DFT results

Within rev-vdW-DF2, orthorhombic AlB3N2As2 in #25 (at 6 GPa) is found to have a longest distance from B to its first shell of neighbours of 1.717 Å and a change in volume of -9.743 %.
AlB7N8 in Imm2 (at 6 GPa) was studied in PBE+D3(BJ), where its longest distance from B to its first shell of neighbours equals 1.506 Å and its change in volume equals -11.11 %.
Within DFT-PBEsol, InBAsSb in Pmm2 is found to have a longest distance from B to its first shell of neighbours of 2.066 Å.
Within DFT-PBEsol, monoclinic B4As3Sb in #8 ((001) plane strained biaxially by -3%) is found to have a longest distance from B to its first shell of neighbours of 2.207 Å and a strain normal to the (001) plane of 1.375 %.
orthorhombic FeCo2NiB2 in #42 ((100) plane strained biaxially by -1%) was studied in DFT-PBEsol, where its longest distance from B to its first shell of neighbours equals 2.117 Å and its strain normal to the (100) plane equals 1.075 %.
orthorhombic NbAlB4 in #47 ((100) plane strained biaxially by -1.2%) was studied in DFT-PBE, where its longest distance from B to its first shell of neighbours equals 1.788 Å and its strain normal to the (100) plane equals 0.455 %.
Within DFT-PBE, MoFeB8 in C2/m (-0.75% uniaxial strain along [010]) is found to have a longest distance from B to its first shell of neighbours of 2.032 Å and a mean transverse strain of 0.129 %.
Within DFT-PBEsol, beta-iron monoboride ((001) plane strained biaxially by +0.8%) is found to have a longest distance from B to its first shell of neighbours of 1.797 Å and a strain normal to the (001) plane of -0.611 %.
orthorhombic WCr2B3 in #38 ((001) plane strained biaxially by +2%) was studied in DFT-PBEsol, where its longest distance from B to its first shell of neighbours equals 1.852 Å and its strain normal to the (001) plane equals -1.285 %.
orthorhombic CoNiB in #69 (at 16 GPa) was studied in DFT-PBEsol, where its longest distance from B to its first shell of neighbours equals 2.078 Å and its change in volume equals -4.840 %.
Within DFT-PBE, Ni4B3 in C2/c (-1% biaxial strain in the (100) plane) is found to have a longest distance from B to its first shell of neighbours of 2.143 Å and a strain normal to the (100) plane of 0.753 %.
FeNiB in Ima2 (at 8 GPa) was studied in DFT-PBEsol, where its longest distance from B to its first shell of neighbours equals 2.127 Å and its change in volume equals -2.869 %.